Calculated properties

An In atom (neighbours O at 2.11, 2.19, 2.21, 2.23, 2.25, 2.28 and 2.51 Å; nearest metal Ga at 3.02 Å; 3.18 Å from the defect) at interstitial H (charge 0; as H on metal; nearest metals In at 2.1 Å, Ga at 2.7 Å, In at 2.8 Å, In at 3.2 Å and Ga at 3.2 Å) in amorphous In-Ga oxide (In:Ga = 2:1) was studied in LAK on r2SCAN geometries (remark: a learned potential made the glass; the structure isn't a minimum in HSE06; the isotropic part lacks core polarization; this form is never the stable one in HSE06), where its ¹¹⁵In isotropic hyperfine coupling constant equals -38.6 MHz, its principal ¹¹⁵In hyperfine coupling constant of least magnitude equals -37.6 MHz, its ¹¹⁵In hyperfine interaction along the principal axis of second-strongest coupling equals -38.4 MHz and its A_max(¹¹⁵In) (hyperfine principal value of largest magnitude) equals -39.8 MHz.
Within r2SCAN+rVV10//rev-vdW-DF2, the reaction Ti(NH)I4* + H* → Ti(NH)I3* + HI* on N/Ti-terminated TiN(100) (remark: this method puts whole depositions too far uphill) is found to have a ΔrE for separately adsorbed species of 0.37 eV.
the gas-phase dissociative electron attachment e⁻ + HfCpF2 → HfCpF + F⁻ was studied in r2SCAN-D4//ωB97X-D3(BJ) (remark: not checked against measurements), where its 0 K thermochemical threshold energy equals 3.62 eV.
Within RPA@PBEsol//r2SCAN+rVV10, GaMe3 adsorbed on bare Ru(0001) (coverage 0.99 per nm², intact) (remark: not checked against measurements; at best metastable, as a reacted form is lower in r2SCAN+rVV10) is found to have an E_ads (negative for stable adsorption) of -1.22 eV.